Simulation summary

[PBE+D3(BJ)] WSSe (R3m), two-dimensional (2D) nanosheet, 2-layer slab (remark: doubtful): ionization energy = 4.32 eV